Computed values

1. SiO2 in P-3m1: mBEEF median energy of optical excitations 15.35 eV
2. GaNi5Se2 in I4/mmm: r2SCAN+rVV10 V/N 14.4 A^3/atom
3. IrMoO5 in Amm2, under 8 GPa: DFT (PBEsol) V/N 12.5 A^3/atom
4. Mn2N in P-31m: DFT (LDA) theoretical bandgap energy 0.00 eV
5. zinc-blende GeSi, ε_[001] = -3.6%, uniaxial: DFT (PBEsol) V/N 20.9 A^3/atom
6. InMg2O6Sb in R3: optPBE-vdW (remark: without LO-TO splitting) top zone-centre optical mode 648 cm^-1
7. MgCdZn2O4 in R3m, +1% biaxial strain in the (11-20) plane: SCAN electron effective mass m* 0.20 mₑ
8. B4CoCr4Ni in Pmmm, ε_biax = +1% in the (100) plane: DFT (r2SCAN) maximum first-shell bond length around cobalt 1.994 Å, lattice strain Δd/d_0 of the (100) planes -0.886 %
9. C9H5N in P-1, ε_biax = -1.5% in the (001) plane: rVV10 E(ε) − E(0) 0.300 meV/atom, average in-plane stress (tensile positive) -0.335 GPa
10. Pb4Se3Te in P2/c: hybrid DFT (HSE06) theoretical bandgap energy 0.73 eV
11. PdGeS4 in P2/m: r2SCAN+D3(BJ) theoretical bandgap energy 0.45 eV
12. MnCu5 in Cmmm: PET-OMat-S (machine-learned potential) bulk modulus K 130 GPa
13. S3SeVW in P3m1, under 2 GPa: r2SCAN+D3(BJ)-ATM V/N 17.7 A^3/atom
14. Al2As3In in Cmc21, ε_[001] = -0.75%, uniaxial: DFT (PBEsol) V/N 24.4 A^3/atom
15. NaMoTl2F6 in Fm-3m: mBJ largest on-site spin moment 2.624 μB
16. GaO3Pr in Pm-3m: DFT (PBEsol) electronic density of states near the Fermi level (within about 0.2 eV) 1.800 states/eV per atom, spin polarization near E_F 100 %, largest on-site spin moment 1.911 μB